Calculated properties

bare Si(100), with buckled dimers (p(2×2)) versus amorphous Si2N2O with 1.7 NH2, 3.4 OH and 3.4 NH per nm², initial uptake of SiCl4 with no inhibitor, precursor at 10 Pa | transition-state theory on rev-vdW-DF2//r2SCAN+rVV10 (no better than guessing on published processes) (remark: this method missed its lab check on sticking probabilities; first steps on ideal surfaces, not a film's selectivity; one patch of a glass that a learned potential made; the slab has a lower form; this approach missed its lab check on selectivity; uptake on bare Si may be too low) | Δlog₁₀(uptake rate) at 400 °C (bare Si minus Si2N2O) 2.9 | Δlog₁₀(uptake rate) at 500 °C (bare Si minus Si2N2O) 2.5